Simulation summary

Al5P2As2Bi [#160], biaxially strained by -1.5% in the (0001) plane by DFT-r2SCAN => mean density of states in a window of roughly ±0.2 eV centred on EF 0.072 states/eV per atom, E(ε) − E(0) 5.128 meV atom⁻¹, mean in-plane stress σ∥ (positive = tensile) -2.388 GPa
In2AlN3 [#156], ε_[0001] = -1%, uniaxial by DFT-r2SCAN => V/N 13.8 Å³ per atom
BeMn3Te4 [#8] by HSEsol => hole conductivity effective mass (directional harmonic mean) 0.677 mₑ, highest spin magnetic moment among all atomic sites 4.544 μ_B
BP [#166] by MS2 => formation energy per atom -0.42 eV per atom [experiment: BP (cubic, F-43m): formation enthalpy -27.6 kcal/mol, or -0.598 eV/atom (298 K)]